DFT results

| formula | symmetry | functional | result |
|---|---|---|---|
| tetragonal SnPb4SeTe4 | I4/mmm | PBEsol | elastic constant C33 128.3 GPa; elastic constant C44 15.12 GPa; median energy of the optical transitions 1.853 eV; Poisson's ratio (Hill average) 0.251; longitudinal speed of sound in a polycrystal 3.236 km/s; transverse speed of sound in a polycrystal 1.867 km/s |
| Ni2B | P63/mmc | PBEsol | elastic constant C33 399.1 GPa; elastic constant C44 88.40 GPa; Poisson's ratio (Hill average) 0.369; longitudinal speed of sound in a polycrystal 6.318 km/s; transverse speed of sound in a polycrystal 2.879 km/s; elastic Debye temperature 465.1 K |
| hexagonal ZnZrPd2 intermetallic | P6_3/mmc | r2SCAN | elastic constant C33 240.2 GPa; elastic constant C44 37.30 GPa; Poisson's ratio (Hill average) 0.366; longitudinal speed of sound in a polycrystal 4.848 km/s; transverse speed of sound in a polycrystal 2.225 km/s; elastic Debye temperature 290.7 K |
| rhombohedral lanthanum tin chloride La2SnCl2 | R-3m | optPBE-vdW | elastic constant C33 21.49 GPa; elastic constant C44 8.36 GPa; Poisson's ratio (Hill average) 0.273 |
| tetragonal platinum silver selenide Pt5AgSe | P4/mmm | PBEsol | elastic constant C33 220.0 GPa; elastic constant C44 52.72 GPa; Poisson's ratio (Hill average) 0.379; longitudinal speed of sound in a polycrystal 3.951 km/s; transverse speed of sound in a polycrystal 1.747 km/s; elastic Debye temperature 232.1 K |
| tetragonal cesium silver oxide CsAgO | I4/mmm | PBEsol | elastic constant C33 46.21 GPa; elastic constant C44 5.37 GPa; Poisson's ratio (Hill average) 0.337; longitudinal speed of sound in a polycrystal 2.597 km/s; transverse speed of sound in a polycrystal 1.288 km/s; elastic Debye temperature 144.8 K |
| tetragonal Sc6Cu2ZnAg3 intermetallic | I4mm | PBEsol | elastic constant C33 121.6 GPa; elastic constant C44 54.52 GPa; Poisson's ratio (Hill average) 0.319; longitudinal speed of sound in a polycrystal 4.892 km/s; transverse speed of sound in a polycrystal 2.520 km/s; elastic Debye temperature 319.4 K |
| Ac2SiCl2 | P-3m1 | rev-vdW-DF2 | elastic constant C33 53.66 GPa; elastic constant C44 34.28 GPa; Poisson's ratio (Hill average) 0.285 |
| tetragonal ruthenium aluminum boride RuAl2B2 | P4/mbm | HSE06 | elastic constant C33 429.6 GPa; elastic constant C44 63.78 GPa; Poisson's ratio (Hill average) 0.268; longitudinal speed of sound in a polycrystal 8.288 km/s; transverse speed of sound in a polycrystal 4.663 km/s; elastic Debye temperature 711.5 K |
| rhombohedral Li2SiWO6 | R3 | PBE0+SOC | elastic constant C33 134.3 GPa; elastic constant C44 20.51 GPa; Poisson's ratio (Hill average) 0.300; longitudinal speed of sound in a polycrystal 5.593 km/s; transverse speed of sound in a polycrystal 2.987 km/s; elastic Debye temperature 465.8 K |
| trigonal ordered Sr0.25Ca0.75Au | P3m1 | r2SCAN | elastic constant C33 29.80 GPa; elastic constant C44 8.98 GPa; Poisson's ratio (Hill average) 0.400; longitudinal speed of sound in a polycrystal 2.458 km/s; transverse speed of sound in a polycrystal 1.002 km/s; elastic Debye temperature 108.1 K |
| tetragonal indium palladium telluride InPd6Te | P4/mmm | r2SCAN | elastic constant C33 194.3 GPa; elastic constant C44 51.56 GPa; Poisson's ratio (Hill average) 0.369; longitudinal speed of sound in a polycrystal 4.353 km/s; transverse speed of sound in a polycrystal 1.981 km/s; elastic Debye temperature 262.2 K |